* MoKCl4 [P-1, #2]: r2SCAN+rVV10 net magnetic moment μ 0.00 μ_B/atom